DFT results

A neutral copper vacancy (next to 2 Ag, 6 Co and 4 Cu) in Co3Ag2Cu3 (space group Cm) (24 atoms/cell) was studied in HSE12, where its density of electronic states g(E) within roughly 0.4 eV on either side of the Fermi level equals 0.240 states/eV per atom.